the gas-phase reaction MoCl5 + cyclo[CH2SiH2CH2SiH2] → Mo(CH2SiH2CH2SiH2Cl)Cl4 (second reactant: a molecular model of a carbosilane ring of two Si; surface modeled: a low-k organosilicate) was studied in PBE0-D3(BJ)//ωB97X-D3(BJ) (remark: not checked against measurements), where its ΔH of reaction at 298 K equals -124.4 kJ mol⁻¹.

Within hybrid DFT (HSE06), the point defect Si$_{\mathrm{i}}$ in quartz (SiO$_2$) (space group P3$_2$21, #154) (overall spin moment 0 μB when the defect charge is +4, 1 μB when it is +3, metastable arrangement when it is +4) (remark: one charge is never the lowest (negative U); an unsure charge correction) is found to have a (4+/3+) defect level above the top of the valence band of 1.36 eV and a (4+/3+) defect level below the bottom of the conduction band of 6.46 eV.

Within r2SCAN-D4//ωB97X-D3(BJ), dissociative electron attachment to gas-phase SnCl$_3$(O$_2$CH) yielding Cl⁻ and SnCl$_2$(O$_2$CH) (remark: not checked against measurements) is found to have an E$_{th}$ (thermochemical, 0 K) of -0.16 eV.

the reaction cyclo[CH(O)CH2CH2CHCHCH]* → cyclo[CH(O)CH2CHCHCHCH]* + H* on Ru(10-15) was studied in harmonic transition-state theory on r2SCAN+rVV10//rev-vdW-DF2 (remark: the same calculation in rev-vdW-DF2 missed its lab check on barriers), where its decadic logarithm of the forward rate coefficient in s⁻¹ at 200 °C equals 11.8, its decadic logarithm of the forward rate coefficient in s⁻¹ at 300 °C equals 12.1, its decadic logarithm of the forward rate coefficient in s⁻¹ at 400 °C equals 12.2 and its log10 of the reverse rate coefficient in s⁻¹ per surface site at 300 °C, for unit coverages of the reacting species equals 5.7.

Within HSE06 ΔSCF on r2SCAN geometries, an O atom (neighbours Ga at 1.88 Å (which has 4 O), Zn at 1.97 Å (4 O), In at 2.06 Å (4 O); 2.78 Å from the defect) at an O vacancy (charge +2; the missing O was bonded to 3 In and 1 Ga; nearest metals Ga at 2.1 Å, In at 2.3 Å, In at 2.4 Å, In at 2.5 Å and Zn at 3.1 Å) in am-InGaZnO$_4$ (remark: not checked against measurements; a learned potential made the glass; includes a lasting rearrangement of the glass; without the cell's charged background, about 0.2 eV higher per unit of positive charge) is found to have a ΔBE(O 1s) relative to the O mean in the defect-free film of 0.42 eV.

Within PBEsol on rescaled r2SCAN geometries, a free-standing (110) nanofilm (thickness 0.57 nm) of CuAl$_2$ intermetallic (space group I4/mcm, #140) (atomic layers: 5, termination: Al on both faces, as-cut spacing to next Al layer: 1.35 Å, adsorbate: ordered Cl on top face, coverage: 4.9 atoms/nm²) (remark: this method missed its lab check on elements' work functions) is found to have an electron work function W, mean of the top and bottom sides of 4.44 eV.

Within r2SCAN with HSE06 band edges, As on Ba's site in rhombohedral BaTiO3 (space group R3m) (remark: a further charge may be stable) is found to have a highest stable defect charge state of 3 e and a lowest stable defect charge state of 1 e.

The reaction benzaldehyde → C7H5O* + H* (by C-H scission, on the surface's metal atoms) on bare TiN(100) (1.16 nm² cell) was studied in r2SCAN+rVV10, where its C–H separation at the saddle point for the bond that breaks equals 2.08 Å, its lower limit of the transition-state imaginary frequency equals 119 cm⁻¹ and its ZPE correction to E$_{TS}$ (reference: separated reactants) equals -0.16 eV.

An ordered monolayer of the thiol C12H10S (R-SH → RS* + ½ H2, R = biphenyl-4-yl) on pristine (111) facet of Au (areal density 3.92 nm⁻², 2-molecule supercell) was studied in r2SCAN+rVV10 on rev-vdW-DF2 geometries (remark: this kind of calculation missed its lab check; without the metal adatoms that real thiolates bind; such changes were mostly too negative; without the herringbone reconstruction), where its work function difference (coated minus uncoated) equals -1.28 eV.

The reaction O-H* + WCl5 → O-WCl4* + HCl (first ligand exchange) on hydroxylated α-Al2O3(0001), with 15.3 bridging OH per nm² (1.37 nm² cell) was studied in rev-vdW-DF2//r2SCAN+rVV10 (remark: r2SCAN+rVV10 missed its lab check on barriers; the saddle covers only part of the step), where its surface reaction barrier from the adsorbed reactant, E$_{act}$ equals 0.13 eV, its relative energy of the transition state (zero = separated reactants) equals -1.25 eV and its overall kinetic barrier for reaction and desorption (largest cumulative climb between any state and a later one) equals 0.85 eV.

solid Al(C11H13N2O)(Me)2 (C11H13N2O has SMILES CC([O-])=CC(C)=NCc1ccccn1) (crystalline molecular solid, Pnma symmetry, primitive-cell Z = 4) was studied in r2SCAN+rVV10//rev-vdW-DF2 (remark: the same calculation in rev-vdW-DF2 missed its lab check on differences between like compounds), where its vibrationless sublimation energy Δ$_{sub}$E at 0 K equals 123.8 kJ mol⁻¹ and its ΔH$_{subl}$ at 298 K (est., static energy less 2RT) equals 118.9 kJ mol⁻¹.

Within hybrid DFT (HSE06), the point defect Ta$_{\mathrm{Al}}$ in aluminum nitride (AlN) (most favourable atomic arrangement for each defect charge) (remark: not checked against measurements) is found to have a lowest principal elastic dipole moment at charge 0 (positive sign: defect expands the lattice) of 3.7 eV, an intermediate principal elastic dipole component, charge 0 (sign convention: positive = expansive) of 12.7 eV and a highest principal component of the elastic dipole tensor, P$_{max}$ (charge state 0, positive for expansion of the host) of 12.7 eV.